DFT results

compound & system & method & remark & result \\
\hline
amorphous Si3N4 with 4.3 NH2 and 4.3 NH per nm² & reaction [C5H9O2]* + Hf(NMe2)4 → NMe2* + [C5H9O2]Hf(NMe2)3 (Hf(NMe2)4 = tetrakis(dimethylamido)hafnium) at a full inhibitor layer of pivalic acid (bound by tBuCOOH + NH2* → C5H9O2* + NH3; 3.4 per nm²), less one molecule per cell,, 1.16 nm² cell, gas at 10 Pa & transition-state theory on rev-vdW-DF2//r2SCAN+rVV10 & not checked against measurements; from a constrained structure, not a true saddle; its edge-sharing tetrahedra may be unusually reactive; one patch of a glass that a learned potential made; the slab has a lower form; with estimated vibrations & log10 of the rate constant of the reaction from the adsorbed state in s⁻¹ (250 °C) -28.1 \\
AlN(0001) with three NH$_2$ and one NH$_3$ per four surface Al atoms & reaction MoO2Br2 → MoO2Br2* (in which the surface's N-H bond parts), 1.00 nm² cell, gas at 10 Pa & transition-state theory on rev-vdW-DF2//r2SCAN+rVV10 & this method missed its lab check on sticking probabilities; includes a surface proton's move; the polar slab has an unscreened field; with estimated vibrations & log10 of the rate constant of the reaction from the adsorbed state in s⁻¹ (250 °C) 7.9 \\
clean (111) facet of Cu & reaction HfCp(NMe2)3 → Hf(C5H5)(NMe2)2* + NMe2* (HfCp(NMe2)3 = (cyclopentadienyl)tris(dimethylamido)hafnium), 0.88 nm² cell, gas at 10 Pa & transition-state theory on rev-vdW-DF2//r2SCAN+rVV10 & this method missed its lab check on sticking probabilities; crowded by its periodic images & log10 of the rate constant of the reaction from the adsorbed state in s⁻¹ (250 °C) 6.1 \\
clean (0001) facet of Ru & reaction Ru(chd)(CO)3 → C9H7O3Ru* + H* (by C-H scission; Ru(chd)(CO)3 = tricarbonyl(1,3-cyclohexadiene)ruthenium) at a full inhibitor layer of butylphosphonic acid (bound by BuPO3H2 → PC4H10O3* + ½ H2; 5.7 per nm²), 1.57 nm² cell, gas at 10 Pa & transition-state theory on rev-vdW-DF2//r2SCAN+rVV10 & not checked against measurements; a surface atom is drawn up, over an unknown barrier; from a constrained structure, not a true saddle; the reference layer relaxed to a lower form; with estimated vibrations & log10 of the rate constant of the reaction from the adsorbed state in s⁻¹ (250 °C) -54.0 \\
clean TiN(100) & reaction RuCp2 → C10H9Ru* + H* (by C-H scission, with the H going to the surface's N; RuCp2 = bis(cyclopentadienyl)ruthenium) at a full inhibitor layer of butanal (bound by butanal → C4H7O* + ½ H2; 5.6 per nm²), less one molecule per cell,, 1.78 nm² cell, gas at 10 Pa & transition-state theory on optB88-vdW//r2SCAN+rVV10 & not checked against measurements; a spectator ligand has slipped on or left its metal; an unconfirmed saddle; with estimated vibrations & log10 of the rate constant of the reaction from the adsorbed state in s⁻¹ (250 °C) -18.0 \\
amorphous SiO2 with 4.1 OH per nm² & reaction [C2H3O2]* + MoO2Br2 → Br* + [C2H3O2]MoO2Br at a full inhibitor layer of acetic acid (bound by AcOH + OH* → C2H3O2* + H2O; 3.4 per nm²), less one molecule per cell,, 1.45 nm² cell, gas at 10 Pa & transition-state theory on optB88-vdW//r2SCAN+rVV10 & not checked against measurements; one patch of a glass that a learned potential made; the slab has a lower form; with estimated vibrations & log10 of the rate constant of the reaction from the adsorbed state in s⁻¹ (400 °C) -0.4 \\
clean (110) facet of W & reaction [C4H11O3Si]* + Mo(CO)6 → [C4H11O3Si]Mo(CO)5* + CO at a full inhibitor layer of butyltrihydroxysilane (bound by Si(nBu)(OH)3 → SiC4H11O3* + ½ H2; 5.4 per nm²), less one molecule per cell,, 1.48 nm² cell, gas at 10 Pa & transition-state theory on optB88-vdW//r2SCAN+rVV10 & not checked against measurements; from a constrained structure, not a true saddle; the reference layer relaxed to a lower form; the top may be a constrained point on the way into the layer; with estimated vibrations & log10 of the rate constant of the reaction from the adsorbed state in s⁻¹ (250 °C) -17.1 \\
amorphous Al$_2$O$_3$ surface bearing 7.2 OH groups per nm² & reaction [C4H4N]* + MoO2Cl2 → Cl* + [C4H4N]MoO2Cl at a full inhibitor layer of pyrrole (bound by pyrrole + OH* → C4H4N* + H2O; 2.7 per nm²), 1.11 nm² cell, gas at 10 Pa & transition-state theory on HSE06-D3(BJ)//r2SCAN+rVV10 & not checked against measurements; one patch of a glass that a learned potential made; the slab has a lower form; with estimated vibrations & log10 of the rate constant of the reaction from the adsorbed state in s⁻¹ (400 °C) 2.3 \\
Si(110) at 1 ML H coverage (one H on every top-layer Si) & reaction Si-H* + SiHCl3 → Si-SiCl3* + H2, 1.25 nm² cell, gas at 10 Pa & transition-state theory on ωB97M-V//r2SCAN+rVV10 & r2SCAN+rVV10 missed its lab check on sticking probabilities; with estimated vibrations & log10 of the rate constant of the reaction from the adsorbed state in s⁻¹ (250 °C) -15.8 \\
wurtzite CoO(0001) with 5.7 bridging OH per nm² (a model of cobalt's native oxide) & reaction Ru(tmm)(CO)3 → Ru(tmm)(CO)2* + CO (Ru(tmm)(CO)3 = tricarbonyl(trimethylenemethane)ruthenium) at a full inhibitor layer of acetic acid (bound by AcOH + OH* → C2H3O2* + H2O; 5.7 per nm²), less one molecule per cell,, 1.40 nm² cell, gas at 10 Pa & transition-state theory on HSE06-D3(BJ)//r2SCAN+rVV10 & not checked against measurements; with estimated vibrations & log10 of the rate constant of the reaction from the adsorbed state in s⁻¹ (250 °C) -9.1 \\
clean p(2×2)-reconstructed Si$_{0.5}$Ge$_{0.5}$(100) surface with asymmetric dimers & reaction Ge2H6 → GeH2* + H* + GeH3* (in which further bonds part too), 1.22 nm² cell, gas at 10 Pa & transition-state theory on rev-vdW-DF2//r2SCAN+rVV10 & this method missed its lab check on sticking probabilities; a lower path may exist; one random arrangement of the alloy; with estimated vibrations & log10 of the rate constant of the reaction from the adsorbed state in s⁻¹ (250 °C) 5.4 \\
amorphous Si$_2$N$_2$O substrate exposing 1.7 NH$_2$, 3.4 OH and 3.4 NH sites per square nanometer & reaction N-H* + PH2(tBu) → N-PH(tBu)* + H2 (PH2(tBu) = (tert-butyl)phosphine), 1.18 nm² cell, gas at 10 Pa & transition-state theory on rev-vdW-DF2//r2SCAN+rVV10 & this method missed its lab check on sticking probabilities; its edge-sharing tetrahedra may be unusually reactive; one patch of a glass that a learned potential made; the slab has a lower form; with estimated vibrations & log10 of the rate constant of the reaction from the adsorbed state in s⁻¹ (250 °C) -9.0 \\